Calculated properties

DFT-PBEsol gives SrAl₂Te₄ [I422] (with the lattice vectors of BaAl₂Te₄) (remark: without LO-TO splitting) a highest zone-center phonon frequency of 340 cm-1.
DFT-PBEsol gives InGaPSb [R3m] (remark: without LO-TO splitting) a highest zone-center phonon frequency of 330 cm-1.
DFT-PBEsol gives HfCo₂ [Fd3̄m] (with the lattice vectors of TiCo₂) (remark: without LO-TO splitting) a highest zone-center phonon frequency of 406 cm-1.
DFT-PBEsol predicts that Zn₅S₂Se₂Te [I4̄m2] (+3% uniaxial deformation along [001]) (remark: without LO-TO splitting) has a highest zone-center phonon frequency of 303 cm-1.
CHGNet 0.3.0 (machine-learned potential) gives a 2D sheet of SnGeSe₂ (remark: without LO-TO splitting) a highest zone-center phonon frequency of 168 cm-1.
MACE-MPA-0 (machine-learned potential) predicts that CrZr3N4 [R-3m] (remark: without LO-TO splitting) has a highest zone-center phonon frequency of 468 cm-1.
PET-MAD-S 1.6 (machine-learned potential) gives W2MoN3 [P-6m2] (+2% biaxial strain in the (0001) plane) (remark: without LO-TO splitting) a highest zone-center phonon frequency of 495 cm-1.
DFT-PBEsol predicts that TiGa [P4/nmm] (remark: without LO-TO splitting) has a highest zone-center phonon frequency of 236 cm-1.
PET-OMat-S (machine-learned potential) predicts that In2Ga3AlN6 [Pm] (remark: without LO-TO splitting) has a highest zone-center phonon frequency of 716 cm-1.
DFT-PBEsol gives wurtzite AlP [P63mc] (remark: without LO-TO splitting) a highest zone-center phonon frequency of 433 cm-1.
DFT-PBE predicts that Sn₂SSe [R3̄m] (-2% (101̄0) biaxial strain) (remark: without LO-TO splitting) has a highest zone-center phonon frequency of 181 cm-1.
SevenNet-l3i5 (machine-learned potential) predicts that Pt₄GeSi₃ [Pm] (remark: without LO-TO splitting) has a highest zone-center phonon frequency of 376 cm-1.